First-principles data

Y(OH)F₂·H₂O (C2/m, monoclinic) / r2SCAN+rVV10 / density 3.64 g/cm³ / energy above competing phases 14 meV/atom / cohesive energy 4.89 eV/atom
KVCl₃ (P6₃/mmc, hexagonal) / r2SCAN+U / density 2.58 g/cm³ / energy above competing phases -7 meV/atom
sodium cyanide (Imm2, orthorhombic) / r²SCAN / density 1.71 g/cm³ / energy above competing phases 196 meV/atom / cohesive energy 4.78 eV/atom; vs experimental value: NaCN (cubic, Fm-3m): density = 1.6 g/cm³
ScCo₂Al (Fm3̄m, cubic) / PBE / density 5.93 g/cm³ / energy above competing phases -29 meV/atom / cohesive energy 4.90 eV/atom / states at Fermi level 0.13 per eV per atom
InSbSe₃ (R3m, rhombohedral) / rev-vdW-DF2 / density 5.47 g/cm³ / energy above competing phases 41 meV/atom; vs experimental value: InSbSe3 (α, orthorhombic): density = 6.11 g/cm³ (calculated from lattice parameters)
Pb₃SiO₅ (P2₁, monoclinic) / PBE / density 7.73 g/cm³ / energy above competing phases 10 meV/atom / cohesive energy 4.91 eV/atom
half-Heusler NbRuSb (F4̄3m, cubic) / r²SCAN / density 8.96 g/cm³ / cohesive energy 5.62 eV/atom
TiMoNi₂B₂ (P2₁/m, monoclinic) / r²SCAN / density 7.66 g/cm³ / energy above competing phases 63 meV/atom / cohesive energy 5.91 eV/atom / states at Fermi level 0.36 per eV per atom